1. Ni-terminated δ-Ni2Si(100) with P substituted for one Si atom 3.5 Å below the surface, indices refer to a cell with b < a < c: rev-vdW-DF2 (remark: this method missed its lab check on pure metals; the clean slab may be magnetic) formation energy of substitutional P at the Si site relative to PH3(g) − 3/2 H2(g) and Si(s) -0.03 eV
2. Zn-doped Cu(111) (one substitutional dopant, site 2.1 Å below the surface): r²SCAN+rVV10 on rescaled rev-vdW-DF2 geometries (remark: the same calculation in rev-vdW-DF2 missed its lab check on pure metals) reaction energy ΔE for host + Zn(s) → Zn-substituted host + Cu(s) -0.22 eV, ΔE_seg (this site minus the equivalent site at 4.1 Å depth) 0.02 eV
3. N in place of one Ru atom in the top plane of the stepped Ru(10-15) surface, N relaxes off the site: r²SCAN+rVV10 on rescaled rev-vdW-DF2 geometries (remark: the same calculation in rev-vdW-DF2 missed its lab check on pure metals) formation energy of substitutional N at the Ru site relative to NH3(g) − 3/2 H2(g) and Ru(s) 1.12 eV, ΔE_seg (this site minus the equivalent site at 3.9 Å depth) -2.67 eV
4. single Ni-for-Si substitution in the terminating Si plane of CoSi2(111), Ni displaced from the lattice site after relaxation: RPBE on rescaled rev-vdW-DF2 geometries (remark: the same calculation in rev-vdW-DF2 missed its lab check on pure metals; the thin clean slab is slightly more stable with its upper planes slid) energy change on replacing one Si with Ni (solid Si and ferromagnetic solid Ni reservoirs) 0.23 eV, ΔE_seg (this site minus the equivalent site at 6.1 Å depth) -0.40 eV
5. single Ti-for-Si substitution in the terminating Ni/Si plane of NiSi(111), indices refer to a cell with b < a < c: RPBE on rescaled rev-vdW-DF2 geometries (remark: the same calculation in rev-vdW-DF2 missed its lab check on pure metals) reaction energy ΔE for host + Ti(s) → Ti-substituted host + Si(s) 0.15 eV, ΔE_seg (this site minus the equivalent site at 4.9 Å depth) -0.35 eV
6. In on Ta's site in amorphous Ru50Ta50, mean over sites: RPBE on r²SCAN geometries (remark: not checked against measurements; a learned potential made the glass; only 2 sites gave a value) E_sub (vs. bulk In and bulk Ta) 0.90 eV
7. W substituting for one Rh atom 2.2 Å beneath the stepped Rh(211) surface: RPBE on rescaled rev-vdW-DF2 geometries (remark: the same calculation in rev-vdW-DF2 missed its lab check on pure metals) reaction energy ΔE for host + W(s) → W-substituted host + Rh(s) -1.26 eV, ΔE_seg (this site minus the equivalent site at 4.5 Å depth) -0.38 eV
8. Ge in place of one Al atom in the top plane of the Al-terminated θ-CuAl2(001) surface: r²SCAN+rVV10 on rescaled rev-vdW-DF2 geometries (remark: the same calculation in rev-vdW-DF2 missed its lab check on pure metals) reaction energy ΔE for host + Ge(s) → Ge-substituted host + Al(s) 0.12 eV
9. Al-terminated Al3Ti(110) surface with one Al atom at 4.0 Å depth replaced by Hf: BEEF-vdW on rescaled rev-vdW-DF2 geometries (remark: the same calculation in rev-vdW-DF2 missed its lab check on pure metals) reaction energy ΔE for host + Hf(s) → Hf-substituted host + Al(s) 0.53 eV
10. one phosphorus atom incorporated on the scandium sublattice of Al3Sc at 0.2 Å below the Al/Sc-terminated (111) face, P displaced from the lattice site after relaxation: BEEF-vdW on rescaled rev-vdW-DF2 geometries (remark: the same calculation in rev-vdW-DF2 missed its lab check on pure metals) formation energy of substitutional P at the Sc site relative to PH3(g) − 3/2 H2(g) and Sc(s) 1.62 eV, ΔE_seg (this site minus the equivalent site at 4.9 Å depth) -0.98 eV
11. Cl in place of one Si atom in the top plane of the Mo/Si-terminated tetragonal MoSi2(110) surface, Cl displaced from the lattice site after relaxation: RPBE on rescaled rev-vdW-DF2 geometries (remark: the same calculation in rev-vdW-DF2 missed its lab check on pure metals) substitutional formation energy E_f (μ_Cl from gaseous HCl minus 1/2 H2, μ_Si from bulk solid Si) 0.08 eV, ΔE_seg (this site minus the equivalent site at 4.5 Å depth) -4.44 eV
12. P in place of one Ta atom 1.2 Å below the Si-terminated TaSi2(10-12) surface, P relaxes off the site: RPBE on rescaled rev-vdW-DF2 geometries (remark: the same calculation in rev-vdW-DF2 missed its lab check on pure metals; metastable, as the impurity lies lower away from the site) formation energy of substitutional P at the Ta site relative to PH3(g) − 3/2 H2(g) and Ta(s) 2.46 eV
13. substitutional Au on the Ta site in amorphous Ta50Si20N30, average over sites: r²SCAN (remark: not checked against measurements; a learned potential made the glass) E_sub (vs. bulk Au and bulk Ta) 2.16 eV
14. N in place of one Ti atom 0.2 Å below the Si/Ti-terminated Ti5Si3(0001) surface, N relaxes off the site: r²SCAN+rVV10 on rescaled rev-vdW-DF2 geometries (remark: the same calculation in rev-vdW-DF2 missed its lab check on pure metals; the slab may have a lower magnetic state) formation energy of substitutional N at the Ti site relative to NH3(g) − 3/2 H2(g) and Ti(s) -0.89 eV, ΔE_seg (this site minus the equivalent site at 5.1 Å depth) -1.80 eV
15. Al-terminated RuAl(100) surface with one Al atom at 2.8 Å depth replaced by Zn: rev-vdW-DF2 (remark: this method missed its lab check on pure metals) reaction energy ΔE for host + Zn(s) → Zn-substituted host + Al(s) 1.53 eV, ΔE_seg (this site minus the equivalent site at 5.8 Å depth) -0.17 eV
16. Zn-doped Mo(100) (one substitutional dopant, site 1.4 Å below the surface): BEEF-vdW on rescaled rev-vdW-DF2 geometries (remark: the same calculation in rev-vdW-DF2 missed its lab check on pure metals) reaction energy ΔE for host + Zn(s) → Zn-substituted host + Mo(s) 0.90 eV, ΔE_seg (this site minus the equivalent site at 4.6 Å depth) 0.02 eV
17. As_Ti in TiSi2(111) (C54 phase, Si-terminated, site depth 4.7 Å), c > b > a cell setting: BEEF-vdW on rescaled rev-vdW-DF2 geometries (remark: the same calculation in rev-vdW-DF2 missed its lab check on pure metals; the clean surface is partly reconstructed) formation energy of substitutional As at the Ti site relative to AsH3(g) − 3/2 H2(g) and Ti(s) 3.70 eV
18. P in place of one Ir atom 4.4 Å below the Ir(111) surface: RPBE on rescaled rev-vdW-DF2 geometries (remark: the same calculation in rev-vdW-DF2 missed its lab check on pure metals) formation energy of substitutional P at the Ir site relative to PH3(g) − 3/2 H2(g) and Ir(s) 1.45 eV
19. Ru on Ta's site in amorphous Cu50Ta50, mean over sites: r²SCAN (remark: not checked against measurements; a learned potential made the glass; only 2 sites gave a value) E_sub (vs. bulk Ru and bulk Ta) -0.53 eV
20. single S-for-Si substitution in the terminating Si plane of NiSi2(111): r²SCAN+rVV10 on rescaled rev-vdW-DF2 geometries (remark: the same calculation in rev-vdW-DF2 missed its lab check on pure metals) S-for-Si substitutional energy with μ(S) = E(H2S, gas) − E(H2, gas) and μ(Si) = E(solid Si) per atom -0.05 eV, ΔE_seg (this site minus the equivalent site at 4.6 Å depth) -1.62 eV
21. S in place of one Si atom 0.4 Å below the Si-terminated NbSi2(10-12) surface: BEEF-vdW on rescaled rev-vdW-DF2 geometries (remark: the same calculation in rev-vdW-DF2 missed its lab check on pure metals) S-for-Si substitutional energy with μ(S) = E(H2S, gas) − E(H2, gas) and μ(Si) = E(solid Si) per atom -1.25 eV, ΔE_seg (this site minus the equivalent site at 4.1 Å depth) -1.83 eV
22. Ru in place of one Ni atom 0.2 Å below the Al/Ni-terminated NiAl(110) surface: RPBE on rescaled rev-vdW-DF2 geometries (remark: the same calculation in rev-vdW-DF2 missed its lab check on pure metals) E_f(Ru_Ni) vs. solid Ru and FM bulk Ni 0.11 eV, ΔE_seg (this site minus the equivalent site at 4.2 Å depth) 0.17 eV
23. B_Si defect at a site 2.1 Å beneath the Ru/Si-terminated (110) surface of CsCl-structured RuSi: rev-vdW-DF2 (remark: this method missed its lab check on pure metals) formation energy of substitutional B at the Si site relative to BH3(g) − 3/2 H2(g) and Si(s) 0.51 eV, ΔE_seg (this site minus the equivalent site at 4.2 Å depth) -0.08 eV
24. single Sn-for-W substitution 3.1 Å under the terminating Si plane of tetragonal WSi2(112): BEEF-vdW on rescaled rev-vdW-DF2 geometries (remark: the same calculation in rev-vdW-DF2 missed its lab check on pure metals; metastable, as a structure with a displaced host atom lies lower) formation energy of substitutional Sn on the W site (relative to bulk solid α-Sn and W) 3.94 eV, ΔE_seg (this site minus the equivalent site at 5.1 Å depth) -0.72 eV
25. Cl in place of one Si atom 1.5 Å below the Si-terminated IrSi(011) surface, axes b < a < c: rev-vdW-DF2 (remark: this method missed its lab check on pure metals; metastable, as the impurity lies over 1 eV lower away from the site) substitutional formation energy E_f (μ_Cl from gaseous HCl minus 1/2 H2, μ_Si from bulk solid Si) 3.93 eV
26. Cl-doped W(110) (one substitutional dopant, site 4.4 Å below the surface): r²SCAN+rVV10 on rescaled rev-vdW-DF2 geometries (remark: the same calculation in rev-vdW-DF2 missed its lab check on pure metals) substitutional formation energy E_f (μ_Cl from gaseous HCl minus 1/2 H2, μ_W from bulk solid W) 5.38 eV
27. substitutional Cu on the W site in amorphous W36Si14N50, average over sites: RPBE on r²SCAN geometries (remark: not checked against measurements; a learned potential made the glass; the glass settled further at some sites) E_sub (vs. bulk Cu and bulk W) 0.24 eV
28. Si_Ni in FM Ni(111) (site depth 2.0 Å): r²SCAN+rVV10 on rescaled rev-vdW-DF2 geometries (remark: the same calculation in rev-vdW-DF2 missed its lab check on pure metals) E_f(Si_Ni) vs. solid Si and FM bulk Ni -1.55 eV, ΔE_seg (this site minus the equivalent site at 4.0 Å depth) -0.01 eV
29. Al/Ir-terminated (110) face of IrAl with one rhodium atom substituted at a top-layer aluminum site: r²SCAN+rVV10 on rescaled rev-vdW-DF2 geometries (remark: the same calculation in rev-vdW-DF2 missed its lab check on pure metals) reaction energy ΔE for host + Rh(s) → Rh-substituted host + Al(s) 2.88 eV, ΔE_seg (this site minus the equivalent site at 4.4 Å depth) -0.86 eV
30. Ru-doped Pd(100) (one substitutional dopant, site 1.9 Å below the surface): rev-vdW-DF2 (remark: this method missed its lab check on pure metals) reaction energy ΔE for host + Ru(s) → Ru-substituted host + Pd(s) 0.45 eV, ΔE_seg (this site minus the equivalent site at 3.9 Å depth) 0.02 eV
31. Cl in place of one Al atom in the top plane of the Al/Co-terminated CoAl(110) surface, Cl relaxes off the site: RPBE on rescaled rev-vdW-DF2 geometries (remark: the same calculation in rev-vdW-DF2 missed its lab check on pure metals) substitutional formation energy E_f (μ_Cl from gaseous HCl minus 1/2 H2, μ_Al from bulk solid Al) 1.60 eV, ΔE_seg (this site minus the equivalent site at 4.1 Å depth) -4.30 eV
32. substitutional Al on the W site in amorphous W36Si14N50, average over sites: RPBE on r²SCAN geometries (remark: not checked against measurements; a learned potential made the glass; the glass settled further at some sites) E_sub (vs. bulk Al and bulk W) -1.16 eV